Computed values

Crystal & Symmetry & Case & Method & Remark & Surface energy σ [J/m2] \\
\hline
PdCd3 & Pm-3m & (111) facet, thickness t = 4.8 Å & DFT (PBEsol) & - & 0.7 \\
TiTaSi2 & Immm & (100) facet, thickness t = 3.6 Å & DFT (PBE) & - & 2.0 \\
Al5PAs4 & Cm & (010) facet, thickness t = 4.0 Å & PET-MAD-S 1.6 (machine-learned potential) & - & 0.7 \\
hexagonal CdS & - & (11-20) facet, thickness t = 8.2 Å & DFT (PBE) & doubtful: it includes the strain energy of another functional's geometry & 0.3 \\
GaAlInP3 & P3m1 & (11-20) facet, thickness t = 4.0 Å & DFT (PBEsol) & - & 0.7 \\
B2 TiZn & Pm-3m & (110) facet, thickness t = 8.8 Å & SevenNet-l3i5 (machine-learned potential) & - & 1.3 \\
rutile GeO2 & P42/mnm & (001) facet, thickness t = 4.3 Å & MACE-MPA-0+D3(BJ) (machine-learned potential) & - & 2.3 \\
anti-Ruddlesden–Popper Ca4As2O & - & (100) facet, thickness t = 9.0 Å & DFT (PBEsol) & - & 0.9 \\
PtCuAl4 & I422 & (100) facet, thickness t = 12.3 Å & DFT (PBE) & - & 1.3 \\
Al2Ti & Fm-3m & (111) facet, thickness t = 17.8 Å & DFT (PBE) & - & 1.2 \\
cubic Ba2YTaO6 & - & (110) facet, thickness t = 6.0 Å & DFT (PBE) & - & 1.2 \\
CrB-type NiB & - & (001) facet, thickness t = 7.4 Å & DFT (LDA) & - & 3.1 \\
PdNiIn3 & P3m1 & (11-20) facet, thickness t = 6.7 Å & DFT (PBEsol) & - & 1.0 \\
Pd2Ni3 & Immm & (001) facet, thickness t = 19.9 Å & DFT (PBEsol) & - & 1.9 \\
CuAlTe2 & I-42d & (110) facet, thickness t = 6.5 Å & revPBE & doubtful: it includes the strain energy of another functional's geometry & 0.2 \\
Ta2NbGe6 & C222 & (001) facet, thickness t = 20.4 Å & PET-OMAD-S (machine-learned potential) & - & 1.7 \\
Mg2CdZnO4 & R3m & (11-20) facet, thickness t = 6.2 Å & MACE-MPA-0+D3(BJ) (machine-learned potential) & - & 1.8 \\
LaIrSi3 & I4mm & (100) facet, thickness t = 6.4 Å & r2SCAN+rVV10 & doubtful: it includes the strain energy of another functional's geometry & 1.5 \\
HfCoNiSi2 & I-4m2 & (100) facet, thickness t = 3.7 Å & DFT (PBEsol) & doubtful: it includes the strain energy of another functional's geometry & 2.3 \\
Ga5P3As2 & I-4m2 & (100) facet, thickness t = 7.9 Å & PBE+D4 & doubtful: it includes the strain energy of another functional's geometry & 0.9 \\
SnO2 & P3121 & (0001) facet, thickness t = 10.4 Å & SevenNet-l3i5 (machine-learned potential) & - & 0.5 \\
AgGaNBr & R3m & (11-20) facet, thickness t = 8.3 Å & PET-MAD-S 1.6 (machine-learned potential) & - & 0.4 \\
Hf4AgIn & C2/m & (100) facet, thickness t = 17.5 Å & rSCAN & doubtful: it includes the strain energy of another functional's geometry & 2.8 \\
Co3Ni2Si10 & C2/m & (001) facet, thickness t = 8.1 Å & DFT (LDA) & doubtful: it includes the strain energy of another functional's geometry & 2.4 \\
orthorhombic perovskite LaGaO3 & - & (001) facet, thickness t = 11.0 Å & MACE-MPA-0 (machine-learned potential) & - & 1.1 \\
α-SnS & Pnma & (010) facet, thickness t = 8.0 Å & optB86b-vdW & doubtful: it includes the strain energy of another functional's geometry & 0.6 \\
β-HgS & F-43m & (110) facet, thickness t = 4.2 Å & vdW-DF-cx & doubtful: it includes the strain energy of another functional's geometry & 0.3 \\
ZrSiN2F2 & Fdd2 & (010) facet, thickness t = 7.4 Å & DFT (PBEsol) & - & 1.0 \\
WNbO4 & Cmmm & (010) facet, thickness t = 7.0 Å & optB88-vdW & doubtful: it includes the strain energy of another functional's geometry & 1.3 \\
wurtzite InN & P63mc & (11-20) facet, thickness t = 7.2 Å & MACE-MPA-0+D3(BJ) (machine-learned potential) & - & 1.6 \\
Hf3SiO8 & Cmmm & (010) facet, thickness t = 9.9 Å & BLYP & - & 0.9 \\
IrCo2 & Immm & (100) facet, thickness t = 3.9 Å & SevenNet-l3i5 (machine-learned potential) & - & 3.0 \\